Simulation summary

[MACE-MPA-0 (machine-learned potential)] Sb2O3 in Cmcm (remark: doubtful: it includes the strain energy of another functional's geometry): energy relative to the Pccn phase = 256.2 meV per atom